Computed values

When LuMgNO in P4/mmm (keeping the LuFeNO lattice) is calculated with PET-OMat-S (machine-learned potential) (remark: without LO-TO splitting), the top zone-centre optical mode is 552 cm⁻¹.
We ran MACE-MPA-0 (machine-learned potential) on InGa2P2Sb in Cm and found that its atomic volume is 25.8 Å^3/atom.
When Cu₂HgGeS₂Se₂ in Fmm2 is calculated with DFT (PBEsol), the G_Hill is 25.79 GPa, the Young's modulus (Voigt–Reuss–Hill average) is 69.11 GPa, the Poisson's ratio from the Hill-averaged bulk and shear moduli is 0.340, the polycrystalline longitudinal elastic wave velocity v_l is 4.164 km s⁻¹, the transverse wave speed c_T in a polycrystalline solid is 2.050 km s⁻¹ and the Debye temperature derived from elastic moduli is 248.2 K.
We ran HSE06 hybrid DFT on SrLi₂SiTe₄ in I4̄2m and found that its calculated band gap is 1.31 eV.
We ran DFT-LDA on half-Heusler ZrPdGe in F-43m and found that its electron effective mass m* is 0.69 mₑ.
When Mg₂AlNO₂ in Cmc2₁ is calculated with HSE06 hybrid DFT, the ΔH_f is -2.30 eV per atom.
When Sc3NiAu2 in P4/mmm is calculated with DFT-LDA, the atomic volume is 17.2 Å^3/atom.
We ran HSEsol on BaSrCuO₂Se in I4/mmm and found that its wavenumber of the lowest-lying optical phonon at the Brillouin zone centre (negative if imaginary) is 82.90 cm⁻¹.
We ran PET-OMAD-S (machine-learned potential) on Pb4SnS3Se2 in Imm2 and found that its ΔH_f is -0.52 eV per atom.
When NbW₃ in Pm3̄n is calculated with HSE06 hybrid DFT, the calculated band gap is 0.00 eV.
When Pd₂InHf in P4/mmm is calculated with DFT (PBEsol), the ΔH_f is -0.65 eV per atom.
When KNa₂H₂F in Amm2 is calculated with vdW-DF-cx, the electron effective mass m* is 0.72 mₑ.
We ran HSE06 hybrid DFT on Sc₂ZrIn in P4/mmm (biaxial ε_∥ = +2%, (001) plane) and found that its wavenumber of the lowest-lying optical phonon at the Brillouin zone centre (negative if imaginary) is 113.0 cm⁻¹.
When V₃Cr₄W₅ in Imm2 is calculated with HSE06 hybrid DFT, the electronic DOS in a window of about ±0.4 eV centered on the Fermi energy is 0.438 states/eV per atom and the mixing enthalpy with respect to Fm3̄m VW₃ and Fm3̄m VCr₃ is 46.29 meV/atom.
We ran r2SCAN meta-GGA on CaFeS₂O₈ in C2/m (remark: doubtful) and found that its directionally averaged hole effective mass (harmonic mean) is 8.285 mₑ.
When ordered PdIn₀.₅Al₀.₅ in P6₃/mmc is calculated with r2SCAN meta-GGA, the ab-plane electron-phonon resistivity at 300 K is 6.301 uOhm cm, the ρ_c (phonon-limited, 300 K) is 10.86 uOhm cm, the λ is 0.275 and the average distance an electron travels between collisions at 300 K is 15.70 nm.
When ordered Mg₀.₂₅Hg₀.₇₅Se in P4̄3m is calculated with evGW0@r²SCAN, the calculated band gap is 0.54 eV.
When Mg₂CdO₃ in P3̄m1 (biaxial ε_∥ = -1.6%, (101̄0) plane) is calculated with PET-MAD-S 1.6 (machine-learned potential), the atomic volume is 10.3 Å^3/atom.
We ran r2SCAN meta-GGA on Zr3Ga in Pm-3n and found that its λ is 0.667 and its average distance an electron travels between collisions at 300 K is 2.776 nm.
When CuGaGe in P4/nmm is calculated with DFT-LDA, the electronic DOS in a window of about ±0.2 eV centered on the Fermi energy is 0.367 states/eV per atom.
We ran HISS on Zr₃Ti₆CN₂ in C2/m and found that its atomic volume is 15.2 Å^3/atom.
When Ge3Si in Pmma (-3% biaxial strain in the (010) plane) is calculated with Tersoff (force field), the wavenumber of the lowest-lying optical phonon at the Brillouin zone centre (negative if imaginary) is 101.0 cm⁻¹.
When BaCaCuGa in R3m is calculated with r2SCAN meta-GGA, the electronic DOS in a window of about ±0.2 eV centered on the Fermi energy is 0.731 states/eV per atom, the Fermi velocity averaged over the Fermi surface is 3.174 10⁵ m/s, the orientationally averaged unscreened plasma frequency is 2.862 eV, the ħω_p,ab is 2.967 eV, the intraband plasma frequency ω_p (E ∥ c) is 2.637 eV and the mean ρ_0 × λ over crystal directions is 27.29 10⁻¹⁶ Ω m².
We ran rVV10 on InGeSbSe₄ in R3m ([112̄0]–[0001] shear strain: +2.25%) (remark: without LO-TO splitting) and found that its top zone-centre optical mode is 200 cm⁻¹.